1. vanadium selenide (V₂Se₅) (#139), pressure: 3 GPa: LDA density of states N(E) averaged over approximately EF ± 0.2 eV 0.707 states/eV per atom